PBEsol predicts that Cd2HgSe3 in P3m1 has a cell volume per atom of 28.4 Å^3/atom.

r2SCAN gives WMoSi4 in Cmmm a density of states within about 0.4 eV of the Fermi energy of 0.093 states/eV per atom.

r2SCAN gives the (110) surface of YSc2N3 in I4/mmm (9.3 Å film) an E_vac − E_CBM of 2.86 eV.

PW91 predicts that a (11-20)-oriented surface of Ga2CO in P3m1 (9.9 Å film) (remark: doubtful: it includes the strain energy of another functional's geometry) has a surface formation energy of 1.16 J/m^2.